Calculated properties

Compound; Space group; Functional; Remark; Formation energy per atom [eV per atom]
AuInF5; P4/n; r²SCAN+D3(BJ)-ATM+SOC; doubtful: it includes the strain energy of another functional's geometry; -1.77
Ag2PbMo2O8; R-3m; DFT (PBEsol); -; -1.44
HfSnSe2Te2; Cm; MS-PBEl; doubtful: it includes the strain energy of another functional's geometry; -0.60
CsAcSe2; P6_3/mmc; HSE06 hybrid DFT; -; -2.02
La2NiP; Pnma; DFT (PBEsol); -; -0.94
Y2Au2In; P4/mbm; LAK; doubtful: it includes the strain energy of another functional's geometry; -0.84
TaAsSe; Immm; PET-MAD-S 1.6 (machine-learned potential); -; -0.67
Sn3Cd3SSe5; P3m1; r2SCAN meta-GGA; -; -0.45
Au3POSe3; Cm; DFT-LDA; doubtful: it includes the strain energy of another functional's geometry; -0.15
Hf5Bi4; I4/m; HSE06 hybrid DFT; doubtful: it includes the strain energy of another functional's geometry; -0.23
C12H24N2Se2; P-1; r²SCAN+D3(BJ); -; -0.16
CoPtMn2; I-4m2; r2SCAN meta-GGA; -; -0.26
Ba2BiPO6; Fm-3m; MACE-MPA-0 (machine-learned potential); -; -2.21
VSnPt2S8; P3m1; DFT-LDA; doubtful: it includes the strain energy of another functional's geometry; -0.66
Cu2CoSn; F-43m; r2SCAN meta-GGA; doubtful: a missing or small moment may come from starting with too little spin, or none; 0.19
Hf2Cu6C; Fm-3m; vdW-DF-cx; doubtful: it includes the strain energy of another functional's geometry; 0.30
Fe5Ni7; Cmmm; r2SCAN meta-GGA; -; -0.04
TaNbPt; Fmmm; DFT (PBEsol); -; -0.42
ZnRhSi2; Pmmn; DFT (PBEsol); -; -0.36
Mn5PdCo6; Cmmm; r2SCAN meta-GGA; -; -0.10
InB3N3Sb; P3m1; RPA@r²SCAN; doubtful: it includes the strain energy of another functional's geometry; -0.39
BaSeBr; Immm; PET-OMAD-S (machine-learned potential); -; -1.86
Ni2Ge3Si; Aem2; MS-B86bl; doubtful: it includes the strain energy of another functional's geometry; -0.23
BiSb2Te4; R-3m; HSE06 hybrid DFT; doubtful: it includes the strain energy of another functional's geometry; -0.06